First-principles data

At the PET-OMAD-S (machine-learned potential) level, In₄Al₃P₄Sb₃ in R3m, no. 160 shows an elastic stiffness c44 of 22.84 GPa, a VRH Poisson's ratio of 0.302, a theoretical Vickers hardness (H_v, empirical model) of 3.970 GPa, an aggregate compressional wave velocity V_P of 4.507 km/s, a transverse acoustic velocity v_T in polycrystalline form of 2.401 km/s and a θ_D from the mean sound velocity of 267.0 K.
At the DFT (r2SCAN) level, Co₆Al₅Ga₃ in Pm, no. 6 (Pm configuration, 42% heteroatomic pairs) shows a density ρ of 6.524 g/cc, an average nearest-neighbour interatomic distance of 2.407 angstrom, a cell length a of 6.805 angstrom, a length of lattice vector b of 4.000 angstrom, a cell length c of 6.927 angstrom and a lattice parameter β (conventional cell) of 109.7 °.
According to SevenNet-0 (machine-learned potential), Sc5Bi4S in I4/mmm has an elastic stiffness c44 of 10.86 GPa and a VRH Poisson's ratio of 0.370.
According to SevenNet-l3i5 (machine-learned potential), MnCoNi₆ in Pmm2, no. 25 (+1.5% [001] uniaxial strain, lateral dimensions fixed) has a strain energy per atom of 2.303 meV atom⁻¹ and a tension-positive uniaxial stress of 4.440 GPa.
According to r2SCAN+rVV10, SrAl₂As₂ in R3̄m, no. 166 (remark: doubtful: it includes the strain energy of another functional's geometry) has an enthalpy of formation of -0.81 eV per atom.
According to MS-PBEl, Ta₃NbRu₃Co in Amm2, no. 38 (+3% shear, axes [100] and [001]) (remark: doubtful: the average over energy may be far from the value at the Fermi level itself, and can even change the other way) has a near-Fermi-level density of states (DOS, window half-width ≈ 0.2 eV) of 0.834 states/eV per atom.
At the HSE12 level, Fe₆InSb in P4/mmm, no. 123 ((001) in-plane biaxial strain of +1.2%) (remark: doubtful) shows an atomic volume of 15.0 A^3/atom.
At the DFT (r2SCAN) level, La₂ScNi₉ in R3̄m, no. 166 shows an atomic volume of 14.3 A^3/atom.
At the hybrid DFT (HSE06) level, LaY₂B₆ in R3̄m, no. 166 ((0001) plane strained biaxially by +3%, remaining dimensions unchanged) shows a theoretical E_gap of 0.00 eV.
According to DD-PBE0, LaAlSe₃ in R3̄c, no. 167 has a theoretical E_gap of 1.11 eV.
According to DFT (PBEsol), MgCd₂Te₃ in C2, no. 5 (+1.5% shear, axes [100] and [010]) has an effective mass of electrons of 0.07 m₀.
At the WC level, BaAu in Pm3̄m, no. 221 (remark: doubtful: it includes the strain energy of another functional's geometry) shows an energy relative to the Pnma phase of 33.73 meV atom⁻¹.